Calculated properties

| formula | functional | longest Ti–Cl bond in the adsorbed species [Å] |
|---|---|---|
| Ti(CH3)Cl3 adsorbed on the Al-terminated Al3Ti(110) surface | rev-vdW-DF2 | 2.46 |